{"compound": "indium zinc oxide (amorphous, 1 In per 5 Zn)", "system": "O atom (bonded to 4 Zn; 2.76 Å from the defect) at interstitial H (charge -1; as a hydroxyl; nearest metals Zn at 2.4 Å, Zn at 2.4 Å, In at 2.6 Å, Zn at 2.7 Å and In at 2.9 Å)", "method": "LAK on r2SCAN geometries", "remark": "such values missed their lab check; a learned potential made the glass; it may ionize in a larger cell; metals trap two of the electrons, and in HSE06 such forms are almost never as stable as charge +1", "¹⁷O NMR quadrupolar coupling parameter C_Q [MHz]": 2.63}